Calculated properties

Calculations on NbTaC2 (R-3m) (under biaxial strain of -1.5% in the (0001) plane) with PBE yield a lattice constant a of 3.120 Å, a lattice constant c of 15.70 Å, a density of 11.21 g/cm³, a mean distance to the nearest neighbour of 2.221 Å, a shortest distance from Ta to its first shell of neighbours of 2.215 Å and a longest distance from Ta to its first shell of neighbours of 2.215 Å.